{"formula": "cubic ordered CdTe₀.₂₅Se₀.₇₅", "sg": "P4̄3m, cubic", "xc": "DFT (PBEsol)", "formation energy [eV/atom]": -0.50}